Calculated properties

## alpha-platinum dibismuthide, crystal structure from r²SCAN, cell edges a, b, c in order of increasing length
PBEsol results
remark: without dispersion, so weakly bound layers or chains may lie too far apart
G/A (ballistic) across (001): 0.209 ×10¹⁵ S/m²
G/A (ballistic) across (100): 0.199 ×10¹⁵ S/m²
G/A (ballistic) across (010): 0.205 ×10¹⁵ S/m²
G/A (ballistic) across (110): 0.195 ×10¹⁵ S/m²
G/A (ballistic) across (101): 0.203 ×10¹⁵ S/m²
G/A (ballistic) across (011): 0.210 ×10¹⁵ S/m²

## beta-Ga2O3 (C2/m), C on O's site next to F on O's site, charge -1, on the O site with 4 Ga at 1.87 to 2.07 Å and the O site with 3 Ga at 1.84 to 1.94 Å, atom: F with 3 Ga at 1.84 to 2.36 Å, part of the defect
r2SCAN ΔSCF results
remark: such values missed their lab check, which had only other elements
F 1s core-level binding energy shift relative to substitutional F on the O site in charge state +1: -1.51 eV
initial-state contribution to the F 1s core-level shift relative to substitutional F on the O site in charge state +1: -1.52 eV
final-state contribution to the F 1s core-level shift relative to F on the O site in charge state +1: 0.01 eV